Computed values

ZrTi3CrMn3Fe4 in Pm, (10-1)-oriented surface; r2SCAN; surface formation energy 2.50 J m⁻²
Ti3Mo2Mn4Al3C6 in Cmcm; PBEsol; modulus of rigidity (G) 129 GPa; Young's modulus 315 GPa
PtSnS2 in Pc; r2SCAN+rVV10; D_calc 7.45 g/cm3; decomposition energy ΔEd (compound minus competing phases) 40 meV per atom; E_coh per atom 4.49 eV per atom
BaCu4N2 in Cmmm; r2SCAN; net magnetization 0.00 μ_B/atom
Ca2Fe2As3P in Pm; r2SCAN; formation enthalpy -0.77 eV per atom
TiIr3O8 in P2; r2SCAN; net magnetization 0.00 μ_B/atom
Ta2Fe11Al13 in P1; the learned potential PET-OMATPES, at its own relaxed structure and not DFT's; MLIP-relaxed volume 13.41 Å³/atom; formation energy from a machine learning potential at its own optimized geometries -0.152 eV per atom; formation energy with respect to competing phases, with relaxations and energies from the same ML interatomic potential 127 meV per atom
Sb2Si3S6 in P-1; r2SCAN+rVV10; computed min. direct gap 1.34 eV